Simulation summary

N12 gives Ge_Al (site 1 of 2) in Ga2AlAs3 [R3] (substituted fraction x = 1/8) (remark: doubtful: it includes the strain energy of another functional's geometry) a substitution energy of 1.25 eV.
DFT-PBEsol gives Ba_K in KNa2CrO4 [I-42m] (substituted fraction x = 1/4) a substitution energy of -1.57 eV.
MACE-MPA-0 (machine-learned potential) gives La_Sr in Sr2Cu3InSn4 [C222] (substituted fraction x = 1/6) a substitution energy of -0.43 eV.
SevenNet-0+D3(BJ) (machine-learned potential) gives Ge_P in LiZnPO4 [I-4] (substituted fraction x = 1/5) a substitution energy of 4.61 eV.
MACE-MPA-0 (machine-learned potential) predicts that O_N (next to 6 Ta) in Ta2NbCN2 [P3m1] (substituted fraction x = 1/8) has a substitution energy of -0.80 eV.
HSE06+D3(BJ) gives Bi_Pt in Zr2PtS6 [P-3m1] (substituted fraction x = 1/4) (remark: doubtful: it includes the strain energy of another functional's geometry) a substitution energy of 1.57 eV.
r2SCAN+rVV10 gives Br_Te in Ag2In2Se3Te [C2] (substituted fraction x = 1/4) a substitution energy of 0.17 eV.
DFT-PBEsol predicts that Cu substituting for Pd in RaPdO3 [P63mc] (1 in 6) (remark: doubtful: the cell isn't fully relaxed) has a substitution energy of 1.05 eV.
DFT-r2SCAN gives Cl_S (site 3 of 3) in TiSn3S7Se [R3m] (substituted fraction x = 1/14) a substitution energy of -0.69 eV.
DFT (LDA) predicts that Cd_Ga in In3Ga2AlSb6 [P-4m2] (substituted fraction x = 1/4) (remark: doubtful: it includes the strain energy of another functional's geometry) has a substitution energy of 0.59 eV.
DFT-r2SCAN gives Pb_Sc (site 2 of 2) in YScO3 [R3] (substituted fraction x = 1/8) a substitution energy of 7.37 eV.
DFT-PBEsol gives Cl substituting for Te (site 2 of 2) in La4AsTe3 [Cmmm] (1 in 12) a substitution energy of -0.14 eV.
DFT-PBEsol predicts that vanadium replacing Ti (next to 4 Pt, 4 Ti and 4 Zn) in Ti3Pt2Zn [Pmma] (substituted fraction x = 1/12) has a substitution energy of 0.62 eV.
DFT-PBEsol predicts that Fe_Ir in LaIrNi2 [R3m] (substituted fraction x = 1/8) has a substitution energy of 0.90 eV.
DFT-HSE06 gives P substituting for N in Ca3GaN [Pm-3m] (1 in 7) (remark: doubtful: it includes the strain energy of another functional's geometry) a substitution energy of 0.16 eV.
DFT-PBEsol predicts that Mg_V in Na3VF6 [P21/c] (substituted fraction x = 1/4) has a substitution energy of -2.08 eV.
PET-OMAD-S (machine-learned potential) gives Sn substituting for Pb (next to 2 S and 4 Te) in Pb6SSeTe4 [P1] (1 in 18) (remark: doubtful) a substitution energy of 0.21 eV.
DFT-PBEsol predicts that W_Nb (next to 8 Mo and 6 Nb) in Nb4Mo5 [P-3m1] (substituted fraction x = 1/16) has a substitution energy of 0.14 eV.
DFT-r2SCAN predicts that Mo_Al in Pt3Al [Pm-3m] (substituted fraction x = 1/8) (remark: doubtful) has a substitution energy of 1.56 eV.
DFT-r2SCAN gives Au_Mg in MgYCu [Pbcm] (substituted fraction x = 1/8) a substitution energy of -1.33 eV.
DFT-HSE06 predicts that Ge_N (5-fold site) in Rb2N3I [P4/mbm] (substituted fraction x = 1/12) has a substitution energy of 2.48 eV.
DFT (LDA) gives Ge_As in Cu3AsS2Se2 [Fmm2] (substituted fraction x = 1/4) (remark: doubtful: it includes the strain energy of another functional's geometry) a substitution energy of -1.14 eV.
DFT-HSE06 gives Cu_Nb in A15 Nb3In (substituted fraction x = 1/24) a substitution energy of 0.03 eV.
OFR2 gives Mo substituting for Co in Ta2Co [I4/mcm] (1 in 8) (remark: doubtful: it includes the strain energy of another functional's geometry) a substitution energy of 2.19 eV.